Within HSE06 hybrid DFT, AlInO8W2 (P-3m1, #164) is found to have a ΔE_f of -1.76 eV per atom.